DFT results

Formula & System & Method & Remark & Ga 1s binding energy shift in the initial-state approximation, relative to the Ga mean in the pristine film [eV] & Ga 1s BE shift (initial state only, same atom, defective minus pristine) [eV] \\
\hline
amorphous indium-gallium oxide (1:5 In:Ga) & Ga atom (bonded to 4 O; 3.66 Å from the defect) at an O vacancy holding two H (charge +2; as one H on metal and a hydroxyl; the missing O was bonded to 3 Ga; nearest metals Ga at 1.8 Å, Ga at 2.1 Å, Ga at 2.1 Å, Ga at 3.1 Å and Ga at 3.6 Å) & r2SCAN & not checked against measurements; a learned potential made the glass; without the cell's charged background, about 0.2 eV higher per unit of positive charge; with the core hole its sign may differ & 0.15 & 0.00 \\
amorphous Ga-Zn oxide (Ga:Zn = 1:1) & Ga atom (bonded to 4 O; 3.55 Å from the defect) (the higher in shift of 2 such) at interstitial H (charge +1; as a hydroxyl; nearest metals Zn at 2.4 Å, Ga at 2.4 Å, Zn at 2.4 Å, Ga at 2.6 Å and Zn at 3.0 Å) & r2SCAN & not checked against measurements; a learned potential made the glass; without the cell's charged background, about 0.2 eV higher per unit of positive charge; with the core hole its sign may differ & 0.31 & 0.15 \\
amorphous gallium-zinc oxide (2:1 Ga:Zn) & Ga atom (bonded to 4 O; 2.95 Å from the defect) at an O vacancy holding two H (charge +2; as one H on metal and a hydroxyl; the missing O was bonded to 2 Ga and 1 Zn; nearest metals Zn at 1.7 Å, Ga at 1.8 Å, Ga at 3.1 Å, Ga at 3.3 Å and Ga at 3.3 Å) & r2SCAN & not checked against measurements; a learned potential made the glass; includes a lasting rearrangement of the glass; without the cell's charged background, about 0.2 eV higher per unit of positive charge; with the core hole its sign may differ & 0.06 & -0.09 \\
amorphous indium-gallium oxide (1:2 In:Ga) & Ga atom (bonded to 4 O; 3.91 Å from the defect) at an O vacancy (charge +2; the missing O was bonded to 1 In and 2 Ga; nearest metals In at 2.1 Å, Ga at 2.2 Å, Ga at 2.4 Å, Ga at 3.0 Å and Ga at 3.7 Å) & r2SCAN & not checked against measurements; a learned potential made the glass; includes a lasting rearrangement of the glass; without the cell's charged background, about 0.2 eV higher per unit of positive charge; with the core hole its sign may differ & -0.25 & 0.02 \\
amorphous 1:4:1 indium-gallium-zinc oxide & Ga atom (bonded to 5 O; 2.42 Å from the defect) at interstitial H (charge -1; as a hydroxyl; nearest metals Ga at 2.4 Å, Ga at 2.7 Å, In at 2.8 Å, In at 3.0 Å and Ga at 3.1 Å) & r2SCAN & not checked against measurements; a learned potential made the glass; metals trap two of the electrons, and in HSE06 such forms are almost never as stable as charge +1; without the cell's charged background, about 0.2 eV higher per unit of positive charge; with the core hole its sign may differ & 0.20 & 0.24 \\
Ga₂O₃ in the amorphous state & Ga atom (bonded to 4 O; 3.23 Å from the defect) at an O vacancy with one H 3.0 Å away (charge -1; as H on metal; the missing O was bonded to 3 Ga; the metals nearest to the vacant site are Ga at 1.5 Å, Ga at 1.8 Å, Ga at 2.3 Å, Ga at 3.2 Å and Ga at 3.5 Å) & r2SCAN & not checked against measurements; a learned potential made the glass; metals trap two of the electrons; without the cell's charged background, about 0.2 eV higher per unit of positive charge; with the core hole its sign may differ & 0.05 & 0.28 \\
InGaZnO₄ in the amorphous state & Ga atom (bonded to 4 O; 3.28 Å from the defect) at an O vacancy with one H 3.4 Å away (charge -1; as H on metal; the missing O was bonded to 3 In and 1 Ga; the metals nearest to the vacant site are Ga at 1.5 Å, Zn at 1.9 Å, Ga at 2.2 Å, Zn at 3.2 Å and Ga at 3.3 Å) & r2SCAN & not checked against measurements; a learned potential made the glass; metals trap two of the electrons, and in HSE06 such forms are almost never as stable as charge +1; without the cell's charged background, about 0.2 eV higher per unit of positive charge; with the core hole its sign may differ & 0.03 & 0.00 \\